LuInO3 in No. 74
functional: HSE06
calculated band gap: 3.32 eV